DFT results

According to HSE06 hybrid DFT, a vacancy of Si next to interstitial F in 4H-SiC (P63mc) (4H polytype, charge -1, spin 1, on the hexagonal site of Si, about Cs symmetry, nucleus: C with 4 Si at 1.87 to 1.90 Å, 2.93 Å from the atom with the most spin) has a ¹³C Fermi contact term a of 6.66 MHz, an axial component b of the carbon-13 hyperfine tensor (A∥ = a + 2b) of 1.24 MHz, a Voronoi spin population of the atom of 0.023 electrons, a l = 0 projected spin population in the atom's PAW sphere of 0.002 electrons and a net p-electron spin within the atom's projector augmented-wave sphere of 0.012 electrons.